First-principles data

Formula, Symmetry, System, Method, Mean N–Si distance over 2 neighbors of the defect N atom in a 64-site cell with one k-point [Å], Defect bond length d_Al-N from a single-k-point calculation in the 64-site supercell [Å], net integrated spin magnetization [Bohr magnetons]
diamond cubic Si, Fd-3m, "Al on Si's site next to N on Si's site, charge -1, Cs symmetry", r2SCAN, 1.806, 1.948, 1